Computed values

* Ag2Cd4Tl2S7Cl (space group Cm, monoclinic), close pair: r2SCAN+D4 (remark: doubtful: it includes the strain energy of another functional's geometry) pair interaction energy E_int (negative values indicate attraction) -0.849 eV
* Pd4Au (space group Immm), (001) surface, 20.8 Å film: HSE06 average DOS within approximately ±0.2 eV of the Fermi level 1.030 states/eV per atom
* Fe2Co (space group I4/mmm, tetragonal): PBEsol average DOS within approximately ±0.2 eV of the Fermi level 0.571 states/eV per atom, average electron speed at the Fermi level 4.333 10⁵ m/s, degree of spin polarisation around E_F -41.04 %, maximum spin magnetic moment on a single atom 2.618 μB
* LaPtAuSi2 (space group P4/nmm, tetragonal): PET-OMat-S (machine-learned potential) G_H 55.19 GPa, Young's modulus E in the Hill approximation 144.2 GPa, elastic constant C11 192.5 GPa, elastic constant C12 74.09 GPa, elastic constant C13 95.77 GPa, elastic constant C33 201.0 GPa
* Cd4SeSTe2 (space group I-4, tetragonal): r²SCAN formation energy per atom -0.7 eV per atom
* Mo2V2S3Se5 (space group Pm, monoclinic), molybdenum-site chromium (Cr_Mo) (next to 4 S and 2 Se), 1 in 4: rVV10 average DOS within approximately ±0.4 eV of the Fermi level 0.545 states/eV per atom, degree of spin polarisation around E_F -13.18 %, M_tot per cell 1.372 μB, maximum spin magnetic moment on a single atom 1.307 μB
* YInV2O8 (space group I-4m2, tetragonal), vanadium-site molybdenum (Mo_V) (site 2 of 2), 1 in 8: PBEsol substitution energy E_sub 2.3 eV
* YSc4Hf (space group Amm2, orthorhombic): SCAN+rVV10 average DOS within approximately ±0.2 eV of the Fermi level 1.519 states/eV per atom